{"compound": "indium zinc oxide (amorphous, 1 In per 2 Zn)", "system": "O atom (bonded to 1 In and 2 Zn at 1.97 to 2.05 Å), quenched sample no. 2, free of defects", "method": "HSE06 on r²SCAN geometries", "remark": "such values missed their lab check; a learned potential made the glass; the sign means little, as η is near 1", "quadrupole coupling C_Q of ¹⁷O [MHz]": -3.61}
{"compound": "hydroxylated monoclinic HfO2(-111), with 2.3 terminal OH and 2.3 bridging OH per nm²", "system": "band of the umbrella of CH3 bonded to C (one mode per cell) at the reacting site after the step OH* + EtSH → SEt* + H2O, 1.3 nm² cell", "method": "rev-vdW-DF2", "remark": "not checked against measurements; the product may have lower forms", "infrared intensity (per cell, field normal to the surface) [km/mol]": 0.1}
{"compound": "cubic BP", "system": "Ru replacing B, charge state +1, free-carrier scattering neglected", "method": "HSE06 (partly with r²SCAN force constants) + T-matrix and Boltzmann transport", "remark": "the same calculation in r2SCAN missed its lab check on dopants that give free carriers; from a small supercell, whose images affect the defect strongly", "threshold defect concentration (lowering the lattice thermal conductivity at 300 K by 10%) [cm⁻³]": 1.2e+18, "threshold defect concentration (lowering the lattice thermal conductivity at 300 K by 50%) [cm⁻³]": 2.9e+19}
{"compound": "reaction MoH2Cp2* + H* → MoHCp2* + H2* on Mo(111)", "method": "rev-vdW-DF2", "remark": "this method puts whole depositions too far uphill", "reaction energy (each species adsorbed separately) [eV]": -0.59}